DFT results

InSbTe3, 2D form, uniaxial Δa/a0 = -1%, with a the shortest lattice vector by PBEsol (remark: doubtful: the cells may differ in a second way, such as a distortion that only some of them made, so their differences needn't come from the stated change) => electron affinity 4.45 eV
BiSbS3, 2D form, biaxial strain ε∥ = +0.8% by HSE06@PBE (remark: doubtful) => electron affinity 5.08 eV
ZrSnS4, sheet by LDA => electron affinity 6.49 eV
SnSe, 2D form by r2SCAN => electron affinity 3.25 eV
MoSe2, 2D form, biaxial strain ε∥ = +2% by PBE0@PBE => electron affinity 3.30 eV
BiSbIBr5, 2D form, biaxial strain ε∥ = +0.75% by PBE (remark: doubtful) => electron affinity 4.37 eV
ordered Mo0.25W0.75Se2, 2D form, biaxial strain ε∥ = +2% by HSE06@PBE => electron affinity 3.67 eV
ordered MoSSe0.5Te0.5, 2D form by PBE (remark: doubtful) => electron affinity 3.49 eV